{"compound": "WO2F2", "space_group": "Cc", "method": "r2SCAN+rVV10 shifted to the HSE06 gap", "refractive index at long wavelengths": 1.98, "electronic permittivity": 3.92, "refractive index at 589 nm": 2.03, "birefringence at long wavelengths": 0.244, "birefringence at 589 nm": 0.275, "Abbe number": 29}